{"formula": "lautite (CuAsS)", "sg": "Pnma", "case": "(001) surface, 8.1 Å film", "xc": "DFT-PBE", "work function [eV]": 4.86}
{"formula": "Ca2GeO4", "sg": "P21/c", "xc": "SevenNet-l3i5 (machine-learned potential)", "formation energy [eV/atom]": -2.55}
{"formula": "C15 ZrNi₂", "case": "Ni_Zr⁰ center, cell size N_atoms = 24", "xc": "DFT-PBEsol", "mean outward shift of the defect site's first shell of neighbours [Å]": -0.051, "largest shift of a host atom [Å]": 0.336}
{"formula": "rock-salt ZrC", "sg": "Fm-3m", "case": "(110) face, slab thickness = 11.6 Å", "xc": "DFT (LDA)", "work function [eV]": 3.79, "experimental value": "ZrC (Fm-3m): work function 3.8 eV"}
{"formula": "SiGe", "sg": "Pmm2", "case": "(010) face, 21.8 Å thick hydrogen-passivated film", "xc": "HSE06@PBE", "calculated smallest direct gap [eV]": 1.500}
{"formula": "InGa₃AlP₅", "sg": "R3m", "xc": "DFT-PBEsol", "lowest optical phonon at the zone centre (negative if imaginary) [cm⁻¹]": 46.53}
{"formula": "T2-MgAl2C2", "sg": "P-3m1", "case": "Li substituting for Mg, 1 in 9", "xc": "DFT (r2SCAN)", "lattice constant a [Å]": 3.375, "lattice constant c [Å]": 5.744, "mean distance from the doped site to its 12 nearest neighbours [Å]": 2.627, "change in volume per atom [%]": -0.213}
{"formula": "YNbO₄", "sg": "P2/c", "case": "(010) face, slab thickness = 10.8 Å", "xc": "PBE0@PBE", "calculated band gap [eV]": 5.94, "experimental value": "bulk YNbO4 (C2/c): band gap 4.1 eV"}
{"formula": "NbS2", "sg": "R-3m", "case": "sheet, 2 layers", "xc": "PBE+D3(BJ)", "mean distance to the nearest neighbour [Å]": 2.468, "height between the outermost atoms [Å]": 9.075, "mean spacing of the layers [Å]": 5.968}
{"formula": "WMoAl₁₀", "sg": "P312", "case": "Ge_Al center (site 5 of 5), substituted fraction x = 1/40", "xc": "DFT (r2SCAN)", "remark": "doubtful: it includes the strain energy of another functional's geometry", "substitution energy [eV]": 0.77}
{"formula": "pretulite (ScPO₄)", "case": "(110) face, slab thickness = 9.4 Å", "xc": "PW91", "calculated smallest direct gap [eV]": 4.098}
{"formula": "diamond cubic Si", "sg": "Fd-3m", "case": "(111) surface, 18.9 Å film, hydrogen-capped", "xc": "DFT-PBE", "ionization energy [eV]": 4.73}
{"formula": "Al₂S₃", "sg": "R-3c", "xc": "hybrid DFT (HSE06)", "calculated smallest direct gap [eV]": 3.723, "experimental value": "Al2S3 (α, P61): band gap 4.1 eV (300 K)"}
{"formula": "alpha-SnO", "sg": "P4/nmm", "case": "H_O center, doped with 12.5% hydrogen and biaxially strained by -0.75% in the (001) plane", "xc": "PBE+D3(BJ)", "density of states within about 0.4 eV of the Fermi level [states/eV per atom]": 0.171}
{"formula": "Si2CGe", "sg": "P-4m2", "case": "Al substituting for Si (next to 4 C), 6.25% Al", "xc": "GFN1-xTB (tight binding)", "density of states within about 0.4 eV of the Fermi level [states/eV per atom]": 0.146}
{"formula": "InGaMgO4", "sg": "R3m", "case": "Pb substituting for In, 1 in 4", "xc": "PBE+D3(BJ)", "remark": "doubtful", "net spin moment of the cell [μB]": 0.125, "largest spin moment on one atom [μB]": 0.030}
{"formula": "Ga₃P₂As", "sg": "P3m1", "case": "(11-20) face, slab thickness = 7.8 Å", "xc": "DFT-PBEsol", "mean distance to the nearest neighbour [Å]": 2.349, "distance between the film's outermost nuclei [Å]": 6.583, "shortest distance between two atoms [Å]": 2.319}
{"formula": "FeRh", "case": "(110) slab, thickness of about 10 Å, with substitution of the outermost Fe by Zr", "xc": "DFT (LDA)", "net magnetic moment [μB/atom]": 1.14}
{"formula": "NaSbN₂", "sg": "I-42d", "xc": "DFT-PBEsol", "elastic constant C33 [GPa]": 61.52, "elastic constant C44 [GPa]": 50.10, "highest zone-centre vibration of the computed cell [cm⁻¹]": 759.6, "Poisson's ratio (Hill average)": 0.294, "longitudinal speed of sound in a polycrystal [km/s]": 4.835, "transverse speed of sound in a polycrystal [km/s]": 2.611}
{"formula": "MgCuO₂", "sg": "I4₁/amd", "xc": "DFT (LDA)", "remark": "doubtful", "lattice constant c [Å]": 9.062}
{"formula": "Cd₃SSe₂", "sg": "Imm2", "case": "(010) face, slab thickness = 19.1 Å", "xc": "DFT-PBEsol", "ionization energy [eV]": 5.76}
{"formula": "SnSi₂Ge₃", "sg": "P3m1", "case": "(11-20) face, 8.2 Å thick hydrogen-passivated film", "xc": "DFT-PBE", "distance between the film's outermost nuclei other than H [Å]": 6.525, "shortest distance between two atoms other than H [Å]": 2.374}
{"formula": "ThCu₂", "case": "(10-11) slab, slab thickness of about 10 Å", "xc": "DFT-PBEsol", "lattice constant a [Å]": 4.339, "lattice constant b [Å]": 10.15, "mean distance to the nearest neighbour [Å]": 2.614, "height between the outermost atoms [Å]": 7.670}
{"formula": "PbSe", "sg": "Cmcm", "xc": "rev-vdW-DF2", "calculated smallest direct gap [eV]": 0.742, "experimental value": "PbSe (rocksalt, Fm-3m): smallest direct gap 0.29 eV (300 K, direct)"}